DFT results

reidite (zirconium silicate) (I41/a), Ga at the Si position, 1 out of 10
functional: optB88-vdW
remark: doubtful: it includes the strain energy of another functional's geometry
substitution energy: 4.57 eV